cubic NiSi2 (nickel disilicide) in Fm-3m, free-standing [110] NW (diameter 1.02 nm), 24 atoms per repeat, as Ni8Si16 by r²SCAN -> N(E_F) 0.286 states/(eV atom)
tetragonal MoSi2 (molybdenum disilicide) in I4/mmm, Mo lattice sites left vacant at random, 12.2 per 100 lattice sites, or 37% of the Mo sites by LDA on PBEsol geometries (remark: many defects may have changed form on relaxing) -> N(E_F) 0.24 states/(eV atom)
Mo2N in I41/amd, randomly placed O atoms on N sites, 6.2 per 100 lattice sites, or 19% of the N sites by LDA on PBEsol geometries (remark: the perfect host distorts too; even the perfect host changes shape in PBEsol, so it may not keep this structure) -> N(E_F) 0.68 states/(eV atom)
orthorhombic IrSi (iridium monosilicide) in Pnma, free-standing [001] NW (diameter 0.59 nm), 12 atoms per repeat, as Ir6Si6 by r²SCAN (remark: partly reconstructed from the ideal cut; magnetic here, unlike the bulk, perhaps spuriously; its moments gain little, and may vanish with more k-points) -> N(E_F) 0.343 states/(eV atom)
cubic RhAl (rhodium aluminide) in Pm-3m, free-standing [110] NW (diameter 0.57 nm), 8 atoms per repeat, as Al4Rh4 by PBEsol on rescaled r2SCAN geometries -> N(E_F) 0.459 states/(eV atom)
cubic Mo3Si (trimolybdenum silicide) in Pm-3n, free-standing [100] NW (diameter 0.55 nm), 8 atoms per repeat, as Mo6Si2 by r²SCAN (remark: magnetic here, unlike the bulk, perhaps spuriously) -> N(E_F) 0.458 states/(eV atom)
CuAl2 in I4/mcm, free-standing 0.6 nm diameter [100] nanowire, 12 atoms per repeat, as Al8Cu4 by PBEsol on rescaled r2SCAN geometries (remark: partly reconstructed from the ideal cut) -> N(E_F) 0.496 states/(eV atom)
orthorhombic TiSi2 (titanium disilicide) in Fddd, freestanding 0.41-nm-thick (010)-oriented thin film, with a the shortest axis and c the longest, 6 atomic layers, both faces Si-terminated and cut 0.72 Å above the next Ti layer by PBEsol on rescaled r2SCAN geometries (remark: partly reconstructed from the ideal cut) -> N(E_F) 0.437 states/(eV atom)